Simulation summary

At the transition-state theory on RPBE//r2SCAN+rVV10 level, the reaction O-SiHCl2* + H2O → O-SiHCl(OH)* + HCl (co-reactant's ligand exchange; following O-H* + SiHCl3 → O-SiHCl2* + HCl; the grafted Si is bonded to one O of the surface) on hydroxylated (101) surface of α-cristobalite SiO₂, 4.9 OH nm⁻², all single silanols (in-plane supercell area 1.63 nm²) (remark: r2SCAN+rVV10 missed its lab check on barriers) shows a log10 of the rate in s⁻¹ per unoccupied site for gas-phase reactant at 1 Torr crossing the barrier at 100 °C of -2.1, a log10 of the rate in s⁻¹ per unoccupied site for gas-phase reactant at 1 Torr crossing the barrier at 200 °C of -1.3, a log10 of the rate in s⁻¹ per unoccupied site for gas-phase reactant at 1 Torr crossing the barrier at 300 °C of -0.8, a log10 of the rate in s⁻¹ per unoccupied site for gas-phase reactant at 1 Torr crossing the barrier at 400 °C of -0.3, a log10 k (s⁻¹) for barrier crossing from the adsorbed state, 100 °C of 4.9 and a log10 k (s⁻¹) for barrier crossing from the adsorbed state, 200 °C of 6.5. According to transition-state theory on HSE06-D3(BJ)//r2SCAN+rVV10 with a ωB97M-V cluster correction, the reaction Ge-H* + Si2Cl6 → Ge-Cl* + SiH(SiCl3)Cl2 (ligand's swap with surface hydrogen; SiCl3 = trichlorosilyl) on Ge(100)-(2×1), with one H on each dimer atom (1.28 nm² cell) (remark: not checked against measurements) has a log10 of the rate in s⁻¹ per unoccupied site for gas-phase reactant at 1 Torr crossing the barrier at 100 °C of -11.1, a log10 of the rate in s⁻¹ per unoccupied site for gas-phase reactant at 1 Torr crossing the barrier at 200 °C of -8.6, a log10 of the rate in s⁻¹ per unoccupied site for gas-phase reactant at 1 Torr crossing the barrier at 300 °C of -7.0, a log10 of the rate in s⁻¹ per unoccupied site for gas-phase reactant at 1 Torr crossing the barrier at 400 °C of -5.9, a log10 k (s⁻¹) for barrier crossing from the adsorbed state, 100 °C of -7.4 and a log10 k (s⁻¹) for barrier crossing from the adsorbed state, 200 °C of -3.1. At the transition-state theory on rev-vdW-DF2//r2SCAN+rVV10 level, the etch step (*N)3SiF + CH3F(g) → (*N)2SiF2 + *N(CH3) (CH3F breaking the Si-N back bond) on amorphous Si3N4 with 4.3 F and 4.3 NH per nm² (at the Si that starts bonded to F at 1.58, N at 1.73, N at 1.77 and N at 1.80 Å, whose 1.80 Å bond breaks, 1.16 nm² cell) (remark: r2SCAN+rVV10 missed its lab check on barriers; a lower path may exist; a structure isn't fully relaxed; its edge-sharing tetrahedra may be unusually reactive; one patch of a glass that a learned potential made; one site of one small amorphous model; the surface is metastable, as it has a lower form) shows a log10 of the forward rate per vacant site (s⁻¹) from the gas at a reactant partial pressure of 1 Torr and 25 °C of -30.0, a log10 of the forward rate per vacant site (s⁻¹) from the gas at a reactant partial pressure of 1 Torr and 250 °C of -15.8, a log10 of the forward rate per vacant site (s⁻¹) from the gas at a reactant partial pressure of 1 Torr and 600 °C of -8.1, a log₁₀ of the surface reaction rate constant k (s⁻¹) from the adsorbed state at 25 °C of -25.6, a log₁₀ of the surface reaction rate constant k (s⁻¹) from the adsorbed state at 250 °C of -9.2 and a log₁₀ of the surface reaction rate constant k (s⁻¹) from the adsorbed state at 600 °C of -0.5. At the transition-state theory on rev-vdW-DF2//r2SCAN+rVV10 level, the etch step H2O2(g) → H2O (near the surface, with no covalent bond to it) + O (on the site's own Si and its neighbour Si), with the surface's Si-Si parted (the first reaction of H2O2 near the Si-Si back bond of (*Si)(*SiH)SiF2; once the site has reacted with 1 HF) on Si(110) with a monolayer of H (one on each outermost Si atom) (A_cell = 1.25 nm²) (remark: r2SCAN+rVV10 missed its lab check on barriers; another bond may react more easily) shows a log10 of the forward rate per vacant site (s⁻¹) from the gas at a reactant partial pressure of 1 Torr and 25 °C of 2.9, a log10 of the forward rate per vacant site (s⁻¹) from the gas at a reactant partial pressure of 1 Torr and 250 °C of 2.4, a log10 of the forward rate per vacant site (s⁻¹) from the gas at a reactant partial pressure of 1 Torr and 600 °C of 2.3, a log₁₀ of the surface reaction rate constant k (s⁻¹) from the adsorbed state at 25 °C of 8.5, a log₁₀ of the surface reaction rate constant k (s⁻¹) from the adsorbed state at 250 °C of 9.8 and a log₁₀ of the surface reaction rate constant k (s⁻¹) from the adsorbed state at 600 °C of 10.4.